{"formula": "Cu2 Mg3 Si2 Zn1", "sg": "P3m1", "xc": "HISS+SOC", "mean density of states in a window of roughly ±0.2 eV centred on E_F [states/eV per atom]": 0.247}
{"formula": "Ag3 Bi1 Te4", "sg": "C2/m", "xc": "HISS", "volume [Å3/atom]": 28}
{"formula": "F3 O3 Rb3 W1", "sg": "R3", "xc": "r2SCAN+D3(BJ)", "CBM effective mass [m₀]": 2.82}
{"formula": "C1 Ge3 Si2", "sg": "P3m1", "case": "+0.5% isotropic strain within the (10-10) plane", "xc": "PBEsol", "min. optical phonon freq. at Γ (imag. as negative) [cm⁻¹]": 69.55}